First-principles data

With PBEsol, we obtain for Ir₂P₅O₁₂ (space group C2/m, #12) an E_form of -1.25 eV/atom.

Calculations on infinite-layer CaCuO₂ (strained +3.6% in shear between [001] and [100]) with MACE-MPA-0 (machine-learned potential) yield an energy relative to the unstrained structure of 1.994 meV atom⁻¹ and a shearing stress of 1.465 GPa.